Computed values

Task: estimate the ωB97M-V//ωB97X-D3(BJ) result for the gas-phase ion-pair formation e⁻ + Hdmamp → (CH3)2NCHC(CH3)2OH⁺ + H⁻ + e⁻ (parent molecule: 1-dimethylamino-2-methyl-2-propanol) (remark: not checked against measurements).
Answer: thermodynamic threshold energy at 0 K 8.28 eV

Q: What does rev-vdW-DF2 give for one phosphorus atom incorporated on the molybdenum sublattice of Mo₃Si at 4.1 Å below the silicon-terminated (110) face?
A: The signed vertical distance of P above the clean slab's top atoms is -4.07 Å, the P offset from the lattice site is 0.58 Å, the minimum P–Mo interatomic distance is 2.35 Å, the minimum P–Si interatomic distance is 2.42 Å, the partial charge on P from Bader analysis is -0.79 e and the largest host-lattice atomic displacement u_max is 0.23 Å.

Q: What does ωB97X-D3(BJ) give for gaseous CoF2(NH2)⁺ (sextet, cation of: amidodifluorocobalt) (remark: a ground state's spin is unsure)?
A: The Co Hirshfeld charge is 0.89 e, the per-atom F Hirshfeld charge is -0.15 e, the Hirshfeld group charge q(NH2) of the amido ligand is 0.42 e, the Hirshfeld N_α − N_β for the Co atom is 3.22, the per-atom F Hirshfeld spin population is 0.36 and the Hirshfeld-integrated spin density on the amide (NH2) ligand is 1.06.

Task: estimate the PBEsol ΔSCF on r2SCAN+rVV10 geometries result for an S atom (bonded to C, and to Si of the surface) of intact adsorbed COS on bare Si(100) p(2×2) surface with tilted dimers (θ = 0.85 nm⁻²) (remark: its lab check passed, but had no case like this; partly dissociated, with a bond stretched by over 18%).
Answer: S 2p3/2 core ionization energy (relative to the vacuum level of the surface with no adsorbate, calibrated using one experimental peak) 166.81 eV

Q: What does RPBE on rescaled rev-vdW-DF2 geometries give for subsurface interstitial O under the Al/Co-terminated CoAl(110) surface (the most weakly bound atom of an adsorbed layer of 10.3 O atoms/nm² (7 per cell), with the others left on the surface, most stable site 2.15 to 4.3 Å deep) (remark: the same calculation in rev-vdW-DF2 missed its lab check on pure metals; magnetic, but relaxed without spin; reference state: magnetic, but relaxed without spin)?
A: The energy relative to adsorbed O is 2.60 eV.

Q: What does rev-vdW-DF2 with HSE06 band edges give for interstitial B in monoclinic ZrO2 (P21/c) (with the pure elements as reservoirs) (remark: a lower state may be missing; not checked against measurements)?
A: The defect formation energy with E_F halfway between the VBM and CBM is -0.28 eV and the preferred defect charge q with the electron chemical potential at mid-gap is 3 e.

Task: estimate the optB88-vdW//r2SCAN+rVV10 result for the reaction Ru(EtCp)* + H2 → RuH(EtCp)* + H* (with that H on an atom that held the fragment) on amorphous Si3N4 with 4.3 NH2 and 4.3 NH per nm², carrying the product of N-H* + Ru(EtCp)(dmpd) → N-Ru(EtCp)* + Hdmpd (1.16 nm² of surface per supercell) (remark: not checked against measurements; a higher saddle may lie on the way; an unconfirmed saddle; its edge-sharing tetrahedra may be unusually reactive; one patch of a glass that a learned potential made; the precursor's own reaction is doubtful; the reference surface relaxed to a lower form; the slab has a lower form).
Answer: transition-state level, with the zero of energy at the separated reactants 0.81 eV

Task: estimate the LDA result for Ce-substituted Pca2₁ ZrO₂, 6.25% of cation sites ((001)-oriented film at -2% epitaxial strain, biaxial, one Zr₃₀Ce₂O₆₄ special quasirandom structure, uniform switching in which polar layers become spacers and vice versa) (remark: not checked against measurements).
Answer: switching barrier E_b 23.9 meV per formula unit, end-point energy difference of the switching path (final minus initial) at fixed dopant arrangement 0.0 meV per formula unit and spontaneous polarization P_s (half the switched charge along c) 57.9 μC/cm2